Computed values

PbLiP3O9 in P-1 by r²SCAN → average Bader volume per Li atom 3.4 Å3, average Bader volume per Pb atom 20.5 Å3, average Bader volume per P atom 2.9 Å3, average Bader volume per O atom 16.2 Å3
BaSiS3 in C2/c by r2SCAN+rVV10 → average Bader volume per Ba atom 27.3 Å3, average Bader volume per Si atom 6.0 Å3, average Bader volume per S atom 35.2 Å3
Ta2Ru5Si in Pbam by r²SCAN → average Bader volume per Ta atom 12.0 Å3, average Bader volume per Ru atom 15.8 Å3, average Bader volume per Si atom 11.3 Å3
Sn4Au2Ir in C2/m by r²SCAN → average Bader volume per Ir atom 22.5 Å3, average Bader volume per Au atom 24.8 Å3, average Bader volume per Sn atom 21.7 Å3
ZrSrAs2 in R3m by r2SCAN+rVV10 → average Bader volume per Sr atom 19.8 Å3, average Bader volume per Zr atom 14.7 Å3, average Bader volume per As atom 32.8 Å3
Li3MnAsO6 in C2 by r2SCAN+U → average Bader volume per Li atom 2.9 Å3, average Bader volume per Mn atom 6.6 Å3, average Bader volume per As atom 5.8 Å3, average Bader volume per O atom 13.1 Å3
C16H12FeO2Se in P-1 by r2SCAN+rVV10 → average Bader volume per Fe atom 9.6 Å3, average Bader volume per H atom 6.7 Å3, average Bader volume per C atom 11.2 Å3, average Bader volume per O atom 20.0 Å3, average Bader volume per Se atom 31.3 Å3
Ti3SiN in Cmcm by r²SCAN → average Bader volume per Ti atom 10.5 Å3, average Bader volume per Si atom 22.0 Å3, average Bader volume per N atom 11.4 Å3
Zn7TiZr4 in P-1 by r²SCAN → average Bader volume per Zr atom 17.2 Å3, average Bader volume per Ti atom 13.9 Å3, average Bader volume per Zn atom 18.1 Å3
ZnAg2Ba6 in Fmmm by r2SCAN+rVV10 → average Bader volume per Ba atom 42.0 Å3, average Bader volume per Ag atom 43.6 Å3, average Bader volume per Zn atom 42.7 Å3
ZnCsPO4 in Pna2_1 by r²SCAN → average Bader volume per Cs atom 35.6 Å3, average Bader volume per Zn atom 10.8 Å3, average Bader volume per P atom 2.8 Å3, average Bader volume per O atom 16.6 Å3
Rb2Mo3O12Se in P6_3 by r²SCAN → average Bader volume per Rb atom 28.2 Å3, average Bader volume per Mo atom 8.9 Å3, average Bader volume per Se atom 13.8 Å3, average Bader volume per O atom 15.1 Å3
Fr2SnPoS2 in C2/m by r2SCAN+rVV10 → average Bader volume per Fr atom 45.4 Å3, average Bader volume per Sn atom 22.3 Å3, average Bader volume per Po atom 56.2 Å3, average Bader volume per S atom 38.3 Å3
CaB2C in P4_2/mbc by r²SCAN → average Bader volume per Ca atom 12.0 Å3, average Bader volume per B atom 8.1 Å3, average Bader volume per C atom 15.9 Å3
Ga2Ni5Ti in I4/mmm by r²SCAN → average Bader volume per Ti atom 9.1 Å3, average Bader volume per Ni atom 12.2 Å3, average Bader volume per Ga atom 11.6 Å3
Rh2SrP2 in P3_221 by r²SCAN → average Bader volume per Sr atom 17.8 Å3, average Bader volume per Rh atom 19.2 Å3, average Bader volume per P atom 18.1 Å3
RuLaSb2 in P4/nmm by r2SCAN+rVV10 → average Bader volume per La atom 22.3 Å3, average Bader volume per Ru atom 19.5 Å3, average Bader volume per Sb atom 29.2 Å3
Fe2ZnO4 in R3m by r2SCAN+U → average Bader volume per Zn atom 9.5 Å3, average Bader volume per Fe atom 8.0 Å3, average Bader volume per O atom 12.3 Å3
Ir2FeHf3 in Cmmm by r²SCAN → average Bader volume per Hf atom 13.0 Å3, average Bader volume per Fe atom 16.5 Å3, average Bader volume per Ir atom 23.1 Å3
Zn2Ni3As in R-3m by r²SCAN → average Bader volume per Ni atom 11.9 Å3, average Bader volume per Zn atom 12.3 Å3, average Bader volume per As atom 14.9 Å3
PdFr2C2 in P-3m1 by r²SCAN → average Bader volume per Fr atom 44.2 Å3, average Bader volume per Pd atom 30.6 Å3, average Bader volume per C atom 17.3 Å3
Co3Mn4 in R-3 by r²SCAN → average Bader volume per Mn atom 11.2 Å3, average Bader volume per Co atom 12.8 Å3
3R-MoSeS in R3m by r2SCAN+rVV10 → average Bader volume per Mo atom 13.1 Å3, average Bader volume per Se atom 23.1 Å3, average Bader volume per S atom 21.6 Å3
Zr4BN in Imma by r²SCAN → average Bader volume per Zr atom 18.9 Å3, average Bader volume per B atom 17.6 Å3, average Bader volume per N atom 12.7 Å3
Au2AgPtBa8 in P2/m by r²SCAN → average Bader volume per Ba atom 45.0 Å3, average Bader volume per Pt atom 50.8 Å3, average Bader volume per Ag atom 57.6 Å3, average Bader volume per Au atom 56.7 Å3
Al4IrNiCo2 in R-3m by r²SCAN → average Bader volume per Co atom 16.0 Å3, average Bader volume per Ni atom 18.3 Å3, average Bader volume per Ir atom 27.1 Å3, average Bader volume per Al atom 5.1 Å3
IrDyGe in Pnma by r²SCAN → average Bader volume per Dy atom 15.6 Å3, average Bader volume per Ir atom 23.3 Å3, average Bader volume per Ge atom 16.7 Å3
In2ZnTe3Se in P1 by r2SCAN+rVV10 → average Bader volume per Zn atom 16.6 Å3, average Bader volume per In atom 23.5 Å3, average Bader volume per Te atom 41.4 Å3, average Bader volume per Se atom 34.8 Å3
Ba2SnTeSe5 in Cmc21 by r2SCAN+rVV10 → average Bader volume per Ba atom 27.8 Å3, average Bader volume per Sn atom 22.0 Å3, average Bader volume per Te atom 28.7 Å3, average Bader volume per Se atom 34.7 Å3
W2V3Ti2 in R-3m by r²SCAN → average Bader volume per Ti atom 10.7 Å3, average Bader volume per V atom 14.1 Å3, average Bader volume per W atom 21.4 Å3
AuRhBaP in P4/nmm by r²SCAN → average Bader volume per Ba atom 26.4 Å3, average Bader volume per Rh atom 16.6 Å3, average Bader volume per Au atom 26.7 Å3, average Bader volume per P atom 20.7 Å3
Zn5Pt2Ti4 in P2/m by r²SCAN → average Bader volume per Ti atom 11.5 Å3, average Bader volume per Pt atom 20.5 Å3, average Bader volume per Zn atom 16.7 Å3